{"compound": "melt-quenched amorphous TiO₂", "system": "Al interstitial (Alᵢ), mean across sites", "method": "r²SCAN", "remark": "the same calculation in HSE06 failed its lab check; a learned potential made the glass", "ε(+3/+2) − Ev [eV]": 2.75, "ε(+2/+1) − Ev [eV]": 2.84}
{"compound": "melt-quenched amorphous SrTiO₃", "system": "Ga at the Ti position (GaTi), mean across sites", "method": "HSE", "remark": "this method failed its lab check; a learned potential made the glass; the carrier often lies away from the defect", "ε(-1/-2) − Ev [eV]": 4.19, "Ec − ε(-1/-2) [eV]": 0.62, "ε(-2/-3) − Ev [eV]": 4.60, "Ec − ε(-2/-3) [eV]": 0.21}
{"compound": "melt-quenched amorphous Y₂O₃", "system": "Pd at the Y position (PdY), mean across sites", "method": "HSE", "remark": "this method failed its lab check; a learned potential made the glass", "ε(+1/0) − Ev [eV]": 1.60, "Ec − ε(+1/0) [eV]": 3.59, "ε(0/-1) − Ev [eV]": 1.65, "Ec − ε(0/-1) [eV]": 3.55, "ε(-1/-2) − Ev [eV]": 3.26, "Ec − ε(-1/-2) [eV]": 1.94}
{"compound": "melt-quenched amorphous Sc₂O₃", "system": "C at the O position (CO), mean across sites", "method": "HSE", "remark": "this method failed its lab check; a learned potential made the glass", "ε(+2/+1) − Ev [eV]": 3.09, "Ec − ε(+2/+1) [eV]": 2.40, "ε(+1/0) − Ev [eV]": 3.30, "Ec − ε(+1/0) [eV]": 2.18, "ε(-1/-2) − Ev [eV]": 3.28, "Ec − ε(-1/-2) [eV]": 2.20}
{"compound": "amorphous SiO2", "system": "P on O's site, mean over sites", "method": "r²SCAN", "remark": "the same calculation in HSE06 failed its lab check; a learned potential made the glass", "ε(+1/0) − Ev [eV]": 1.66, "ε(0/-1) − Ev [eV]": 4.02}
{"compound": "melt-quenched amorphous InGaZnO₄", "system": "Sn at the Zn position (SnZn), mean across sites", "method": "r²SCAN", "remark": "the same calculation in HSE06 failed its lab check; a learned potential made the glass", "ε(+2/0) − Ev [eV]": 1.80}
{"compound": "melt-quenched amorphous Si₄N₂O₅", "system": "Ni at the Si position (NiSi), mean across sites", "method": "HSE", "remark": "this method failed its lab check in oxides; a learned potential made the glass; HSE06 spreads holes too much in silica; the carrier often lies away from the defect", "ε(+1/0) − Ev [eV]": 0.28, "Ec − ε(+1/0) [eV]": 5.18}
{"compound": "amorphous Si3N4", "system": "Ag on Si's site, mean over sites", "method": "r²SCAN", "remark": "the same calculation in HSE06 failed its lab check in oxides; a learned potential made the glass", "ε(0/-1) − Ev [eV]": 0.41, "ε(-1/-2) − Ev [eV]": 1.07, "ε(-2/-3) − Ev [eV]": 1.95, "ε(0/-2) − Ev [eV]": 0.74}
{"compound": "melt-quenched amorphous Hf₂Si₂N₂O₅", "system": "Ga at the Si position (GaSi), mean across sites", "method": "r²SCAN", "remark": "the same calculation in HSE06 failed its lab check in oxides; a learned potential made the glass", "ε(0/-1) − Ev [eV]": 0.40, "ε(-1/-2) − Ev [eV]": 3.43, "ε(-2/-3) − Ev [eV]": 3.06, "ε(-1/-3) − Ev [eV]": 3.24}
{"compound": "melt-quenched amorphous GeO₂", "system": "Li interstitial (Liᵢ), mean across sites", "method": "r²SCAN", "remark": "the same calculation in HSE06 failed its lab check; a learned potential made the glass", "ε(+1/0) − Ev [eV]": 3.91}
{"compound": "amorphous Ta2O5", "system": "Sc on Ta's site, mean over sites", "method": "r²SCAN", "remark": "the same calculation in HSE06 failed its lab check; a learned potential made the glass", "ε(0/-1) − Ev [eV]": 1.26, "ε(-1/-2) − Ev [eV]": 0.63, "ε(0/-2) − Ev [eV]": 0.94}
{"compound": "melt-quenched amorphous WO₃", "system": "Sb at the W position (SbW), mean across sites", "method": "HSE", "remark": "this method failed its lab check; a learned potential made the glass", "ε(-1/-3) − Ev [eV]": 2.96, "Ec − ε(-1/-3) [eV]": 0.81}